First-principles data

1. amorphous InGaZnO4 of low density (4.75 g/cm³), O atom (neighbours Ga at 1.83 Å (which has 3 O), Ga at 1.85 Å (4 O), In at 2.46 Å (5 O); 2.86 Å from the defect) at an O vacancy (charge +1; the missing O was bonded to 2 In, 1 Ga and 1 Zn; nearest metals Ga at 2.1 Å, In at 2.1 Å, Zn at 2.6 Å, In at 2.6 Å and Zn at 3.5 Å): LAK on r2SCAN geometries (remark: not checked against measurements; a learned potential made the glass; this form is never the stable one in HSE06) isotropic component of the ¹⁷O hyperfine tensor -67.6 MHz, smallest-magnitude principal value of the ¹⁷O hyperfine tensor -52.3 MHz, principal ¹⁷O HFCC (middle in magnitude) -52.8 MHz, largest-magnitude ¹⁷O A-tensor principal component -97.8 MHz
2. dried amorphous SiO2 slab with a free OH coverage of 1.4 per nm² and strained Si exposed at the surface, band of the antisymmetric Hf-Cl stretch of Cl bonded to Hf (2 modes per cell) at the reacting site after the step O-H* + HfCl4 → O-HfCl3* + HCl, 1.5 nm² supercell: rev-vdW-DF2 (remark: such values missed their lab check in r2SCAN+rVV10; one small patch, and a learned potential made the glass; the product may have lower forms) harmonic freq. (intensity-weighted avg.) 384 cm⁻¹
3. Ir(111) with a quarter monolayer of O adsorbed at fcc hollows in a (2×2) pattern, C atom (bonded to 3 H and C) of intact adsorbed BuSH, adsorbed at an areal density of 0.98/nm²: r2SCAN on r2SCAN+rVV10 geometries ground-state partial charge on C from Bader analysis 0.00 e, q_Bader(C) with the core hole (hole charge included) -1.10 e, Bader electron gain ΔN of the adsorbate in response to core ionization (overestimates the transferred charge) 0.29
4. the gas-phase dissociative ionization e⁻ + TaF5(NHMe2) → TaF5 + HNMe2⁺ + 2 e⁻: r2SCAN-D4//ωB97X-D3(BJ) (remark: not checked against measurements) 0 K thermochemical threshold energy 9.41 eV
5. beta-Ga2O3 (C2/m), vacancy of O, on the O site with 3 Ga neighbours at a mean 1.91 Å, net spin 0 μB at charge +2 and 1 μB at charge +1, in a metastable form at charge +2: HSE06 + one-dimensional multiphonon theory (remark: one charge is never the lowest (negative U); one vibration describes it poorly; from an extrapolated curve; other routes probably dominate; near or past the s-wave limit, so it only shows fast capture; such values missed their lab check badly, and real capture can be far faster) direct multiphonon electron capture cross-section at 300 K, charge state +2 4.7e-15 cm², direct multiphonon electron capture cross-section at 150 K, charge state +2 2.2e-17 cm², direct multiphonon electron capture cross-section at 450 K, charge state +2 3e-14 cm², direct multiphonon rate coefficient for electron capture at T = 300 K into the defect with initial charge q = +2 1.1e-07 cm³/s, activation energy of the electron capture cross-section near 300 K, charge state +2 0.14 eV
6. SiF3-OSi(OH)F2 cluster model of SiO2 at the second transition state of Si–O bond hydrolysis by liquid water, 3 further explicit waters, in pure water, associative path; at this point: H transfer: ωB97M-V/SMD//B3LYP-D4 WBI(Si–O_leaving) 0.65, q_IAO(central Si) 2.04 e, IAO charge on the leaving O -1.03 e
7. Al (No. 225), impurity-diffusion jump of one rhenium atom into a neighboring aluminum vacancy, migration path of 2.83 Å, initial-to-final site vector (0, 0.5, 0.5) in crystal coordinates: PBEsol + a wind-force scattering model (remark: the same calculation in r2SCAN missed its lab check; may depend on the cell's size) electromigration wind-force coefficient K, Z*_wind × ρ, with j parallel to the jump vector (negative = force in the direction of electron flow) -1514 micro-ohm cm
8. interfacial Th in the Ir(111)/two-layer graphene coincidence supercell, one solute atom per 0.83 nm², matched at 13:16 surface cells, rotated by 13.9°, graphene strained by -0.5% and -0.5%: r2SCAN+rVV10 (remark: the same calculation in r2SCAN missed its lab check; an idealized interface, with no sites tried inside the graphene) ΔW_sep per solute atom (Rice-Wang), solute on the Ir fracture surface, negative for embrittlement 0.33 eV, work of separation with solute minus that without, per area (solute on the Ir side of the fracture) 0.06 J/m^2
9. prereactive complex in the gas-phase abstraction reaction of IrCl3 with CH3 forming IrCl2 and CH3Cl, on the quartet potential energy surface: ωB97X-D3(BJ) Ir-Cl bond length (bond that breaks during the reaction) 2.21 Å, MBO(Ir–Cl) for the bond broken during the reaction 1.08, r(C–Cl) for the bond made in the reaction 3.00 Å, MBO(C–Cl) for the bond formed during the reaction 0.04
10. the aqueous cleavage of the Al-O bond of Al(OH)2(H2O)-OSi(OH)3 (a cluster model of a silicate of Al) by H2O2 (keeping its O-O bond), 3 further explicit waters, etchant at 1 mol/L, an alternative to the lowest path found, a path on which the metal first binds the new group: r2SCAN-D4/SMD//B3LYP-D4 (remark: this method missed its lab check; the metal has fewer neighbors than in many solids, so may react far more easily than its film; the metal may hold too few waters; ωB97M-V's barriers on metals are below measured ones; forms with a further bridge, which can be much lower, were left out) free energy of activation ΔG_act (25 °C, max. rise from reactants or any prior minimum) 58.7 kJ/mol
11. fluorinated wurtzite ZnO(10-10) with 11.9 F/nm², reaction Zn* + 2 F* + 2 HCl(g) → Zn vacancy + ZnCl2(g) + 2 HF(g) at a top Zn atom (originally bonded to 4 F and 1 O), surface unit cell of 1.34 nm²: rev-vdW-DF2//r2SCAN+rVV10 (remark: r2SCAN+rVV10 missed its lab check on which materials etch; the surface is metastable, as it has a lower form) ΔE_rxn per atom removed (overall reaction) 1.00 eV
12. TiSi2 (No. 70), freestanding 2.98 nm (001) film, a < b < c setting, 14 atomic planes: PBEsol on rescaled r2SCAN geometries (remark: this method missed its lab check on elements' work functions) Φ 3.68 eV
13. a-HfO2 slab with 6.7 surface OH per nm², reaction O-H* + Ru(tmm)(CO)3 → O-Ru(CO)3(tmm·H)* (Ru(tmm)(CO)3 = tricarbonyl(trimethylenemethane)ruthenium) at a full inhibitor layer of butylphosphonic acid (bound by BuPO3H2 + OH* → PC4H10O3* + H2O; 3.3 per nm²), 1.19 nm² slab cell, gas phase at 10 Pa: transition-state theory on ωB97M-V//r2SCAN+rVV10 (remark: not checked against measurements; a higher saddle may lie on the way; from a constrained structure, not a true saddle; one patch of a glass that a learned potential made; the product can fall back, so it assumes a further step that takes 1 s; with estimated vibrations) lg(r_net / s⁻¹) per site, competing pathways excluded, T = 150 °C -27.4, lg(r_net / s⁻¹) per site, competing pathways excluded, T = 250 °C -22.5, lg(r_net / s⁻¹) per site, competing pathways excluded, T = 350 °C -19.3
14. zincblende SiGe (No. 216), V_Si defect, an ordered alloy, charge -3, spin 1/2, about C2v symmetry, nucleus: Si with 4 Ge at 2.40 to 2.42 Å, 6.32 Å from the atom with the most spin, mean of 2 alike: PBEsol on HSE06 geometries (remark: the isotropic part lacks core polarization) isotropic hyperfine interaction with the ²⁹Si nucleus -9.60 MHz, axial component b of the ²⁹Si hyperfine tensor (A∥ = a + 2b) -1.67 MHz
15. LiNbO3-type TaLiO3, Zn_Li defect: HSE06 nearest-neighbour Zn–O distance, charge state +1 2.01 Å, off-center distance of the Zn dopant, charge state +1 0.04 Å, nearest-neighbour Zn–O distance, charge state 0 1.99 Å, off-center distance of the Zn dopant, charge state 0 0.04 Å
16. single boron atom substituted into the copper lattice 3.6 Å beneath the (100) face: r2SCAN+rVV10 on rescaled rev-vdW-DF2 geometries (remark: the same calculation in rev-vdW-DF2 missed its lab check on pure metals) E_subst for B replacing Cu, with μ(B) = E(BH3, gas) − (3/2)E(H2, gas) and μ(Cu) = E(solid Cu) per atom 0.81 eV, E_seg (vs. equivalent site 5.4 Å deep, negative when this site is preferred) 0.03 eV
17. the reaction WOCl3* → WOCl2* + Cl* on Si-terminated tetragonal WSi2(112): harmonic transition-state theory on r2SCAN+rVV10//rev-vdW-DF2 (remark: the same calculation in rev-vdW-DF2 missed its lab check on barriers) log10 of the reverse rate constant in s⁻¹ at 300 °C, per site at unit coverages 3.3
18. amorphous phase of In-Ga-Zn-O with 2:1:2 cation stoichiometry, H atom (neighbours In at 1.73 Å (which has 4 O); nearest O at 2.37 and 2.69 Å) at an O vacancy holding two H (charge 0; as two H on metals; the missing O was bonded to 1 In, 1 Ga and 2 Zn; nearest metals Zn at 2.0 Å, Zn at 2.0 Å, Ga at 2.5 Å, In at 2.8 Å and Zn at 3.1 Å): LAK on r2SCAN geometries (remark: such values missed their lab check, which had only other elements; a learned potential made the glass; includes a lasting rearrangement of the glass) ²H C_Q 0.062 MHz, asymmetry parameter η of the electric field gradient tensor 0.08
19. an extra Si atom in amorphous TiN, relaxed from the largest voids, mean over sites: r2SCAN (remark: this method missed its lab check; a learned potential made the glass; the glass settled further at some sites; single hops understate the barrier to diffusion) minimum migration energy for one hop 1.92 eV, dissolution energy at the saddle point of the lowest-barrier hop, relative to bulk Si 2.48 eV
20. *Mo(CH3)Cl → *Mo(CH3) + *Cl over Mo(110): harmonic transition-state theory on rev-vdW-DF2 (remark: this method missed its lab check on barriers; an earlier saddle may be higher) log₁₀ of the forward rate constant kf (s⁻¹) at 200 °C 8.8, log₁₀ of the forward rate constant kf (s⁻¹) at 300 °C 9.5, log₁₀ of the forward rate constant kf (s⁻¹) at 400 °C 10.0, log10 of the reverse rate constant in s⁻¹ at 300 °C, per site at unit coverages 11.5
21. missing copper atom on the C2/m CuAl(20-1) surface terminated by both aluminum and copper, lowest-energy (1×1) reconstruction found, cell with β = 125°: RPBE (remark: the same calculation in r2SCAN missed its lab check on pure metals' adatoms; a lower path may exist; this form of the face wouldn't be stable in equilibrium) energy barrier to migration at right angles to [0-10] 1.25 eV
22. MoOBr3 adsorbed on Si-terminated hexagonal MoSi2(10-11): detailed balance with unit sticking on optB88-vdW//rev-vdW-DF2 (remark: the same calculation in rev-vdW-DF2 missed its lab check on binding energies; the surface itself rearranges; some starts fell apart, so it may be short-lived) log₁₀ of the desorption rate coefficient in s⁻¹ at 200 °C -16.1, log₁₀ of the desorption rate coefficient in s⁻¹ at 300 °C -10.0, log₁₀ of the desorption rate coefficient in s⁻¹ at 400 °C -5.7
23. reaction Ru(PhEt)(chd)(g) + 4 N2H4(g) → Ru(s) + C6H6(g) + 8 HCN(g) + 10 H2(g), PhEt: ethylbenzene, chd: 1,3-cyclohexadiene: ωB97M-V with measured sublimation enthalpies (remark: this method missed its lab check) reaction enthalpy at 298 K 6.48 eV
24. the aqueous cleavage of the Si-O bond of Si(OH)2F-OSi(OH)3 (a cluster model of SiO2) by water (helped by H2PO4⁻), 3 further explicit waters, etchant at 1 mol/L, associative path: ωB97M-V/SMD//B3LYP-D4 (remark: this method missed its lab check) free energy of activation ΔG_act (25 °C, max. rise from reactants or any prior minimum) 60.2 kJ/mol, log10 of the Eyring rate constant per bond (s⁻¹) at 25 °C and 1 M etchant 2.3, per-bond log_10(k_TST/L mol⁻¹ s⁻¹) at 25 °C in the dilute limit 5.2
25. 4-layer stack of BN in Ab Bc Ca Ab stacking, sites labeled bottom to top, uppercase for anions, external vertical electric field D/ε0, upward taken as positive, frozen geometry: r2SCAN+rVV10 (remark: not checked against measurements) clamped-ion out-of-plane polarizability per unit area over ε_0 (derivative of the potential step with respect to the field) 8.22 Å
26. CH3CHCHN(CH2)CH2 adsorbed on the Si-terminated NiSi2(111) surface: RPBE//rev-vdW-DF2 (remark: the same calculation in rev-vdW-DF2 missed its lab check) formation energy taking CH4(g), NH3(g) and H2(g) as reference states 6.07 eV
27. gas-phase oxidative addition CoCp(CO) + NH3 → CoH(NH2)Cp(CO): PBE0-D3(BJ)//ωB97X-D3(BJ) (remark: the same calculation in ωB97M-V missed its lab check on activation energies) 298 K activation enthalpy for the singlet channel measured from the separated-reactant asymptote 104.0 kJ/mol
28. zinc-blende InP (F-43m), Sn on P's site, with the pure elements as reservoirs: HSE06 (remark: not checked against measurements) midgap formation energy 2.15 eV, lowest-formation-energy charge state at midgap -1 e, ΔEf(q = +1) with the Fermi energy at the VBM 2.16 eV, ΔEf(q = 0) with the Fermi energy at the VBM 2.28 eV, ΔEf(q = -1) with the Fermi energy at the VBM 2.86 eV
29. exchange reaction TiI4(g) + SiH2Cl2(g) → TiHI3(g) + SiHCl2I(g): transition-state theory with Eckart tunneling on CCSD(T)//ωB97X-D3(BJ) (remark: not checked against measurements; its basis overbinds saddles with such heavy atoms, so the barrier is probably too low) base-10 logarithm of the limiting high-pressure rate constant k∞ in cm³ molecule⁻¹ s⁻¹ at 100 °C -30.3, base-10 logarithm of the limiting high-pressure rate constant k∞ in cm³ molecule⁻¹ s⁻¹ at 200 °C -27.0, base-10 logarithm of the limiting high-pressure rate constant k∞ in cm³ molecule⁻¹ s⁻¹ at 300 °C -24.8, base-10 logarithm of the limiting high-pressure rate constant k∞ in cm³ molecule⁻¹ s⁻¹ at 400 °C -23.3
30. amorphous In-Ga-Zn oxide (In:Ga:Zn = 2:1:1), O atom (bonded to 2 In and 1 Ga; 3.60 Å from the defect) at an O vacancy holding one H (charge -1; as H on metal; the missing O was bonded to 2 In and 1 Ga; nearest metals Ga at 1.5 Å, In at 1.7 Å, In at 2.3 Å, Ga at 3.8 Å and In at 3.9 Å): LAK on r2SCAN geometries (remark: such values missed their lab check; a learned potential made the glass; metals trap two of the electrons, and in HSE06 such forms are almost never as stable as charge +1) nuclear quadrupole coupling constant C_Q of ¹⁷O 3.47 MHz
31. first transition state in the aqueous cleavage of the Ge-Ge bond of GeH(GeH3)(OH)-GeH3 (a cluster model of germanium) by OH⁻, 3 further explicit waters, etchant at 1 mol/L, associative path; at this point: Ge-O forms and H transfer: B3LYP-D4/C-PCM interatomic distance r(Ge-Ge) for the bond to the departing group 2.436 Å, absolute value of the imaginary frequency 872 cm⁻¹, forming Ge–O bond distance 2.474 Å, angle of the bond being formed to the leaving-group bond 83 deg
32. the gas-phase dissociation GeH3(tBu)⁺ → GeH3⁺ + tBu: ωB97M-V//ωB97X-D3(BJ) (remark: not checked against measurements) reaction energy for dissociation at 0 K 2.16 eV